DFT results

compound, system, method, remark, result
amorphous HfO2 with 6.7 OH per nm², "reaction [C6H6N]* + HfCpCl3 → Cl* + [C6H6N]Hf(C5H5)Cl2 (HfCpCl3 = trichloro(cyclopentadienyl)hafnium) at a full inhibitor layer of aniline (bound by aniline + OH* → C6H6N* + H2O; 4.2 per nm²), 1.19 nm² cell, gas at 10 Pa", transition-state theory on r²SCAN+rVV10, not checked against measurements; one patch of a glass that a learned potential made; with estimated vibrations, "log10 of the net rate per site in s⁻¹, ignoring competing reactions (150 °C) -12.8; log10 of the net rate per site in s⁻¹, ignoring competing reactions (250 °C) -10.9; log10 of the net rate per site in s⁻¹, ignoring competing reactions (350 °C) -9.6"
bare TiN(100), "reaction Mo(CO)6 → Mo(CO)5* + CO* at a full inhibitor layer of 1,3-dimethylimidazol-2-ylidene (bound by IMe → C5H7N2* + ½ H2; 3.4 per nm²), 1.78 nm² cell, gas at 10 Pa", transition-state theory on r²SCAN+rVV10, "not checked against measurements; an unconfirmed saddle; its electronic state is in doubt; the adsorbed precursor is ionized, so this holds only at about one per cell; with estimated vibrations", "Arrhenius activation energy of the reaction from the adsorbed state (250 °C) 0.43 eV; log10 of the prefactor of the reaction from the adsorbed state in s⁻¹ (250 °C) 10.6; log10 of the rate constant of the reaction from the adsorbed state in s⁻¹ (250 °C) 6.5; log10 of the forward rate per site in s⁻¹, ignoring the reverse reaction (250 °C) 1.3"
bare (110) face of tungsten, "reaction Mo(cht)(CO)3 → C10H7MoO3* + H* (by C-H scission; Mo(cht)(CO)3 = tricarbonyl(cycloheptatriene)molybdenum) at a full inhibitor layer of butanal (bound by butanal → C4H7O* + ½ H2; 4.0 per nm²), less one molecule per cell,, 10 Pa gas pressure, 1.48 nm² cell", transition-state theory on rev-vdW-DF2//r²SCAN+rVV10, "not checked against measurements; the inhibitors move aside, over an unknown barrier; with estimated vibrations", log10 of the rate constant of the reaction from the adsorbed state in s⁻¹ (250 °C) -13.2
bare (0001) face of ruthenium, "reaction [C4H7O]* + HfI4 → I* + [C4H7O]HfI3* at a full inhibitor layer of butanal (bound by butanal → C4H7O* + ½ H2; 3.8 per nm²), 10 Pa gas pressure, 1.57 nm² cell", transition-state theory on r²SCAN+rVV10, "not checked against measurements; from a constrained structure, not a true saddle; the product can fall back, so it assumes a further step that takes 1 s; the top may be a constrained point on the way into the layer; with estimated vibrations", "log10 of the net rate per site in s⁻¹, ignoring competing reactions (250 °C) 0.8"
product state of O-H* + MoCp2H2 → O-MoH(C5H5)2* + H2 on a-TiO2 at 4.1 OH nm⁻², "reaction MoH(C5H5)2* + H2 → MoH2(C5H5)2* + H* (with that H on an atom that held the fragment, and then MoC10H12 leaves to the gas), 1.46 nm² of surface per supercell", HSE06-D3(BJ)//r²SCAN+rVV10, not checked against measurements; one patch of a glass that a learned potential made, reaction energy (from the separated reactants to the adsorbed products) -0.98 eV; reaction energy (from the separated reactants to the separated products) 0.51 eV; desorption energy of the gaseous product 1.49 eV
non-crystalline SiO2 with 4.1 surface OH groups per square nanometer, "reaction [C4H12NSi]* + Mo(MeCp)(CO)2(NO) → [C4H12NSi]Mo(MeCp)(CO)(NO)* + CO (Mo(MeCp)(CO)2(NO) = dicarbonyl(methylcyclopentadienyl)(nitrosyl)molybdenum) at a full inhibitor layer of bis(dimethylamino)dimethylsilane (bound by SiMe2(NMe2)2 + H* → SiC4H12N* + C2H7N; 2.1 per nm²), 1.45 nm² of surface per supercell", optB88-vdW//r²SCAN+rVV10, not checked against measurements; one patch of a glass that a learned potential made; the slab has a lower form, reaction energy (from the separated reactants to the adsorbed products) 0.42 eV; reaction energy (from the separated reactants to the separated products) 0.68 eV
GaN(0001) surface terminated by OH on three quarters of the top Ga and by H2O on the remaining quarter, "reaction O-H* + Hf(NMe2)4 → O-Hf(NMe2)3* + HNMe2 (with further changes of bonds; Hf(NMe2)4 = tetrakis(dimethylamido)hafnium), 1.05 nm² of surface per supercell", rev-vdW-DF2//r²SCAN+rVV10, not checked against measurements; the polar slab has an unscreened field; the slab has a lower form, "reaction energy (from the separated reactants to the separated products, with the surface annealed) -3.81 eV"
"OH-terminated wz-CoO(0001), 5.7 bridge-bonded OH per nm², a model for cobalt's native oxide", "bis(ethylcyclopentadienyl)ruthenium adsorbed on a full inhibitor layer of butylphosphonic acid (bound by BuPO3H2 → PC4H10O3* + H*; 2.8 per nm²), 1.40 nm² of surface per supercell", transition-state theory on optB88-vdW//r²SCAN+rVV10, not checked against measurements; this method nearly closes the oxide's gap; with estimated vibrations, Arrhenius activation energy of molecular desorption (250 °C) 1.18 eV; log10 of the rate constant of molecular desorption in s⁻¹ (150 °C) 4.1; log10 of the rate constant of molecular desorption in s⁻¹ (250 °C) 6.9; log10 of the rate constant of molecular desorption in s⁻¹ (350 °C) 8.7